DFT results

compound & space group & functional & result \\
\hline
orthorhombic B$_6$N$_5$Sb & Pmm2, No. 25 & GFN1-xTB (tight binding) & N(E) within ~0.4 eV of E$_F$ 0.088 states/eV per atom \\
cubic LiNbRhIn & F$\bar{4}$3m, No. 216 & PBEsol & m$_e$* 0.31 m₀ \\